First-principles data

At the RPBE on rescaled PBEsol geometries level, the ledge along [11̄0] on the (110)-oriented surface of NiAl (Pm3̄m, No. 221) (unreconstructed single-layer step, vicinal (4 4 1̄) surface, terrace width 11.4 Å, second most stable edge termination in PBEsol at mid-range chemical potentials, lowest-coordinated atom Ni (CN 7), deficit of 0.5 Al atoms per period relative to bulk and terraces) (remark: the same calculation in r2SCAN+rVV10 missed its lab check) shows a formation energy per step period at the center of the chemical potential range bounded by the pure elements of 698 meV, a step energy per unit length at chemical potentials midway between the pure-element limits of 169.4 meV/Å, a step formation energy per period in the Ni-rich limit (μ_Ni of pure Ni) of 376 meV and a step formation energy per period in the Al-rich limit (μ_Al of pure Al) of 1020 meV.
At the LDA on rescaled PBEsol geometries level, the ledge along [11̄0] on the (110)-oriented surface of RuAl (Pm3̄m, No. 221) (unreconstructed single-layer step, vicinal (4 4 1̄) surface, terrace width 11.9 Å, second most stable edge termination in PBEsol at mid-range chemical potentials, lowest-coordinated atom Ru (CN 7), deficit of 0.5 Al atoms per period relative to bulk and terraces) (remark: the same calculation in r2SCAN+rVV10 missed its lab check) shows a formation energy per step period at the center of the chemical potential range bounded by the pure elements of 1669 meV, a step energy per unit length at chemical potentials midway between the pure-element limits of 398.7 meV/Å, a step formation energy per period in the Ru-rich limit (μ_Ru of pure Ru) of 1355 meV and a step formation energy per period in the Al-rich limit (μ_Al of pure Al) of 1984 meV.